With PW6B95-D3(BJ)//ωB97X-D3(BJ), we obtain for the oxidative addition Co(CH$_2$CHCH$_2$)(CO)$_2$(g) + HI(g) → CoH(CH$_2$CHCH$_2$)I(CO)$_2$(g) (remark: the same calculation in ωB97M-V missed its lab check on transition metals' reaction enthalpies; a species has a lower, rearranged form; the path may end in a higher isomer of the product) a ΔH$_{rxn}$ at 298 K of -63.5 kJ mol⁻¹.